Calculated properties

- amorphous Ga0.7Al0.3O0.91N0.39/InAlAs2 insulator-semiconductor interface: r²SCAN (remark: a learned potential made the glass; this method failed its lab check) gate dielectric density 4.354 g/cm^3, relative permittivity of the insulating film at optical frequencies 3.666
- Al(001) on NaCl(001) (rock salt structure): r2SCAN+rVV10 (remark: this method failed a lab check: a work of adhesion's change between two substrates) interfacial cleavage energy 0.23 J/m2, work of adhesion (lesser of the work of separation and twice the metal surface energy) 0.23 J/m2, wetting angle θ 144 degrees [experiment: Al on NaCl: work of adhesion 0.334 J/m²]
- crystalline HfNb on top of amorphous alumina, interfacial oxygen 7 nm⁻²: r²SCAN (remark: a learned potential made the glass) metal work function after separation from the dielectric 4.235 eV, unrelaxed W_sep 2.479 J/m2
- film of Ag3Sn on zinc oxide (10-10): r²SCAN interfacial energy per unit area (γ_int) 1.21 J/m2